| Compound | System | Functional | Remark | Result |
|---|---|---|---|---|
| amorphous phase of In-Ga-Zn-O with 4:2:3 cation stoichiometry | Zn atom (bonded to 4 O; 2.85 Å from the defect) at an O vacancy (charge 0; the missing O was bonded to 3 In; nearest metals In at 1.5 Å, In at 2.1 Å, In at 2.5 Å, Zn at 2.8 Å and Zn at 3.3 Å) | r²SCAN | not checked against measurements; a learned potential made the glass; with the core hole its sign may differ | initial-state ΔBE(Zn 1s) vs. the Zn mean in the defect-free film -0.02 eV; initial-state ΔBE(Zn 1s) vs. the same atom without the defect 0.09 eV |
| amorphous InGaZnO4 (cooled at 3 K/ps) | Zn atom (bonded to 4 O; 2.84 Å from the defect) at an O vacancy holding two H (charge 0; as two H on metals; the missing O was bonded to 1 In, 1 Ga and 1 Zn; nearest metals Zn at 2.1 Å, In at 2.1 Å, Zn at 2.7 Å, Ga at 3.0 Å and Ga at 3.1 Å) | r²SCAN | not checked against measurements; a learned potential made the glass; with the core hole its sign may differ | initial-state ΔBE(Zn 1s) vs. the Zn mean in the defect-free film -0.03 eV; initial-state ΔBE(Zn 1s) vs. the same atom without the defect -0.18 eV |
| amorphous In-Ga-Zn oxide (In:Ga:Zn = 1:1:4) | Zn atom (bonded to 4 O; 2.44 Å from the defect) at an O vacancy (charge +2; the missing O was bonded to 1 In and 3 Zn; nearest metals In at 2.0 Å, Zn at 2.4 Å, Zn at 2.4 Å, Zn at 2.5 Å and Zn at 3.1 Å) | r²SCAN | not checked against measurements; a learned potential made the glass; without the cell's charged background, about 0.2 eV higher per unit of positive charge; with the core hole its sign may differ | initial-state ΔBE(Zn 1s) vs. the Zn mean in the defect-free film 0.17 eV; initial-state ΔBE(Zn 1s) vs. the same atom without the defect 0.38 eV |
| amorphous phase of In-Ga-Zn-O with 1:2:1 cation stoichiometry | Zn atom (bonded to 4 O; 3.40 Å from the defect) at an O vacancy (charge +2; the missing O was bonded to 3 Ga; nearest metals Ga at 2.5 Å, Ga at 2.7 Å, Ga at 3.3 Å, Zn at 3.3 Å and Zn at 3.4 Å) | r²SCAN | not checked against measurements; a learned potential made the glass; includes a lasting rearrangement of the glass; without the cell's charged background, about 0.2 eV higher per unit of positive charge; with the core hole its sign may differ | initial-state ΔBE(Zn 1s) vs. the Zn mean in the defect-free film 0.58 eV; initial-state ΔBE(Zn 1s) vs. the same atom without the defect 0.42 eV |
| amorphous phase of In-Ga-Zn-O with 1:3:6 cation stoichiometry | Zn atom (bonded to 4 O; 2.23 Å from the defect) at an O vacancy (charge +2; the missing O was bonded to 2 In, 1 Ga and 1 Zn; nearest metals In at 2.0 Å, Zn at 2.2 Å, Ga at 2.3 Å, In at 2.7 Å and Zn at 3.3 Å) | r²SCAN | not checked against measurements; a learned potential made the glass; includes a lasting rearrangement of the glass; without the cell's charged background, about 0.2 eV higher per unit of positive charge; with the core hole its sign may differ | initial-state ΔBE(Zn 1s) vs. the Zn mean in the defect-free film -0.26 eV; initial-state ΔBE(Zn 1s) vs. the same atom without the defect 0.04 eV |
| amorphous In-Ga-Zn oxide (In:Ga:Zn = 5:1:3) | Zn atom (bonded to 3 O and 1 H; to 4 O without the defect; 1.66 Å from the defect) at interstitial H (charge -1; as H on metal; nearest metals Zn at 1.6 Å, Zn at 1.7 Å, Zn at 2.9 Å, In at 2.9 Å and Ga at 3.0 Å) | r²SCAN | not checked against measurements; a learned potential made the glass; usually not the lowest form at this charge; without the cell's charged background, about 0.2 eV higher per unit of positive charge; with the core hole its sign may differ | initial-state ΔBE(Zn 1s) vs. the Zn mean in the defect-free film 0.32 eV; initial-state ΔBE(Zn 1s) vs. the same atom without the defect -0.33 eV |
| amorphous In-Zn oxide (In:Zn = 1:3) | Zn atom (bonded to 4 O; 3.93 Å from the defect) at interstitial H (charge -1; as H on metal; nearest metals Zn at 1.6 Å, Zn at 1.9 Å, In at 2.9 Å, Zn at 3.0 Å and Zn at 3.0 Å) | r²SCAN | not checked against measurements; a learned potential made the glass; usually not the lowest form at this charge; without the cell's charged background, about 0.2 eV higher per unit of positive charge; with the core hole its sign may differ | initial-state ΔBE(Zn 1s) vs. the Zn mean in the defect-free film -0.15 eV; initial-state ΔBE(Zn 1s) vs. the same atom without the defect 0.14 eV |
| amorphous In-Ga-Zn oxide (In:Ga:Zn = 1:1:2) | Zn atom (bonded to 4 O; 3.69 Å from the defect) at an O vacancy (charge 0; the missing O was bonded to 2 Ga and 1 Zn; nearest metals Ga at 1.5 Å, Ga at 1.8 Å, Ga at 3.2 Å, Zn at 3.3 Å and Zn at 3.4 Å) | r²SCAN | not checked against measurements; a learned potential made the glass; includes a lasting rearrangement of the glass; with the core hole its sign may differ | initial-state ΔBE(Zn 1s) vs. the Zn mean in the defect-free film 0.09 eV; initial-state ΔBE(Zn 1s) vs. the same atom without the defect 0.17 eV |
| amorphous Ga-Zn-O with Ga:Zn = 1:2 | Zn atom (bonded to 4 O; 3.97 Å from the defect) at an O vacancy holding one H (charge -1; as H on metal; the missing O was bonded to 4 Zn; nearest metals Zn at 1.6 Å, Zn at 1.8 Å, Zn at 1.9 Å, Zn at 2.1 Å and Zn at 2.9 Å) | r²SCAN | not checked against measurements; a learned potential made the glass; it may ionize in a larger cell; metals trap two of the electrons, and in HSE06 such forms are almost never as stable as charge +1; without the cell's charged background, about 0.2 eV higher per unit of positive charge; with the core hole its sign may differ | initial-state ΔBE(Zn 1s) vs. the Zn mean in the defect-free film -0.38 eV; initial-state ΔBE(Zn 1s) vs. the same atom without the defect 0.11 eV |
| amorphous phase of In-Ga-Zn-O with 2:1:2 cation stoichiometry | Zn atom (bonded to 4 O; 3.54 Å from the defect) at an O vacancy holding one H (charge +1; as H on metal; the missing O was bonded to 1 In, 1 Ga and 2 Zn; nearest metals Zn at 2.0 Å, Zn at 2.0 Å, Ga at 2.2 Å, In at 2.9 Å and Zn at 3.1 Å) | r²SCAN | not checked against measurements; a learned potential made the glass; includes a lasting rearrangement of the glass; without the cell's charged background, about 0.2 eV higher per unit of positive charge; with the core hole its sign may differ | initial-state ΔBE(Zn 1s) vs. the Zn mean in the defect-free film 0.52 eV; initial-state ΔBE(Zn 1s) vs. the same atom without the defect 0.22 eV |
| amorphous In-Zn-O with In:Zn = 1:2 | Zn atom (bonded to 4 O; 3.47 Å from the defect) at interstitial H (charge -1; as a hydroxyl; nearest metals Zn at 2.5 Å, Zn at 2.5 Å, Zn at 2.7 Å, In at 2.9 Å and Zn at 3.1 Å) | r²SCAN | not checked against measurements; a learned potential made the glass; it may ionize in a larger cell; metals trap two of the electrons, and in HSE06 such forms are almost never as stable as charge +1; includes a lasting rearrangement of the glass; without the cell's charged background, about 0.2 eV higher per unit of positive charge; with the core hole its sign may differ | initial-state ΔBE(Zn 1s) vs. the Zn mean in the defect-free film -0.10 eV; initial-state ΔBE(Zn 1s) vs. the same atom without the defect -0.04 eV |
| amorphous phase of In-Ga-Zn-O with 5:1:6 cation stoichiometry | Zn atom (bonded to 4 O; 3.21 Å from the defect) at an O vacancy holding two H (charge +2; as one H on metal and a hydroxyl; the missing O was bonded to 2 In and 1 Ga; nearest metals Ga at 1.7 Å, In at 2.1 Å, Zn at 3.2 Å, In at 3.3 Å and Zn at 3.4 Å) | r²SCAN | not checked against measurements; a learned potential made the glass; without the cell's charged background, about 0.2 eV higher per unit of positive charge; with the core hole its sign may differ | initial-state ΔBE(Zn 1s) vs. the Zn mean in the defect-free film 0.09 eV; initial-state ΔBE(Zn 1s) vs. the same atom without the defect 0.10 eV |
| amorphous In-Ga-Zn oxide (In:Ga:Zn = 4:1:1) | Zn atom (bonded to 4 O; 2.85 Å from the defect) at an O vacancy (charge +2; the missing O was bonded to 2 In and 2 Zn; nearest metals In at 2.0 Å, Zn at 2.4 Å, In at 2.7 Å, Zn at 2.8 Å and In at 3.4 Å) | r²SCAN | not checked against measurements; a learned potential made the glass; includes a lasting rearrangement of the glass; without the cell's charged background, about 0.2 eV higher per unit of positive charge; with the core hole its sign may differ | initial-state ΔBE(Zn 1s) vs. the Zn mean in the defect-free film 0.22 eV; initial-state ΔBE(Zn 1s) vs. the same atom without the defect 0.48 eV |
| amorphous In-Ga-Zn oxide (In:Ga:Zn = 2:1:1) | Zn atom (bonded to 4 O; 2.33 Å from the defect) at interstitial H (charge -1; as a hydroxyl; nearest metals Zn at 2.3 Å, In at 2.6 Å, In at 2.7 Å, In at 3.0 Å and In at 3.0 Å) | r²SCAN | not checked against measurements; a learned potential made the glass; it may ionize in a larger cell; metals trap two of the electrons, and in HSE06 such forms are almost never as stable as charge +1; without the cell's charged background, about 0.2 eV higher per unit of positive charge; with the core hole its sign may differ | initial-state ΔBE(Zn 1s) vs. the Zn mean in the defect-free film 0.08 eV; initial-state ΔBE(Zn 1s) vs. the same atom without the defect 0.32 eV |
| amorphous Ga-Zn-O with Ga:Zn = 5:1 | Zn atom (neighbours O at 1.90, 1.96, 1.97, 2.13 and 2.29 Å; nearest metal Ga at 3.16 Å), defect-free, melt-quenched sample 2 | r²SCAN | not checked against measurements; a learned potential made the glass | initial-state ΔBE(Zn 1s) vs. the Zn mean in the defect-free film -0.45 eV |
| amorphous phase of In-Ga-Zn-O with 3:1:1 cation stoichiometry | Zn atom (bonded to 5 O; 3.51 Å from the defect) at interstitial H (charge -1; as H on metal; nearest metals In at 1.8 Å, Zn at 1.9 Å, Ga at 2.7 Å, In at 2.9 Å and In at 3.3 Å) | r²SCAN | not checked against measurements; a learned potential made the glass; usually not the lowest form at this charge; without the cell's charged background, about 0.2 eV higher per unit of positive charge; with the core hole its sign may differ | initial-state ΔBE(Zn 1s) vs. the Zn mean in the defect-free film -0.23 eV; initial-state ΔBE(Zn 1s) vs. the same atom without the defect 0.09 eV |
| amorphous phase of In-Ga-Zn-O with 1:3:2 cation stoichiometry | Zn atom (bonded to 4 O; 2.28 Å from the defect) at interstitial H (charge -1; as a hydroxyl; nearest metals Zn at 2.3 Å, Ga at 2.4 Å, Ga at 2.4 Å, In at 2.8 Å and In at 3.2 Å) | r²SCAN | not checked against measurements; a learned potential made the glass; metals trap two of the electrons, and in HSE06 such forms are almost never as stable as charge +1; includes a lasting rearrangement of the glass; without the cell's charged background, about 0.2 eV higher per unit of positive charge; with the core hole its sign may differ | initial-state ΔBE(Zn 1s) vs. the Zn mean in the defect-free film 0.18 eV; initial-state ΔBE(Zn 1s) vs. the same atom without the defect 0.43 eV |
| amorphous phase of In-Ga-Zn-O with 3:2:1 cation stoichiometry | Zn atom (bonded to 4 O; 2.64 Å from the defect) at interstitial H (charge +1; as a hydroxyl; nearest metals Ga at 2.4 Å, In at 2.6 Å, Zn at 2.6 Å, Ga at 2.8 Å and In at 3.1 Å) | r²SCAN | not checked against measurements; a learned potential made the glass; without the cell's charged background, about 0.2 eV higher per unit of positive charge; with the core hole its sign may differ | initial-state ΔBE(Zn 1s) vs. the Zn mean in the defect-free film -0.17 eV; initial-state ΔBE(Zn 1s) vs. the same atom without the defect 0.13 eV |